DFT results

crystal, space group, case, theory, remark, formation enthalpy [eV]
GaInN2, "Pc, no. 7", "neutral vacancy on the Ga sublattice (site 1 of 2), pure-element reservoirs, 32-atom supercell", HSE, doubtful: it includes the strain energy of another functional's geometry, 7.7
Cd4S5TeZn2, "Cm, no. 8", "neutral vacancy on the Cd sublattice (site 1 of 4), pure-element reservoirs, 24-atom supercell", r²SCAN, -, 3.8
Ge3Si2, I41/amd, "neutral Ge interstitial, 30-atom cell, Ge-rich", GGA-PBEsol, -, 3.0
Al4Au3Ca2In, "P-4m2, no. 115", "neutral vacancy on the Au sublattice (4-fold site), pure-element reservoirs, 30-atom supercell", HSE, doubtful: it includes the strain energy of another functional's geometry, 1.9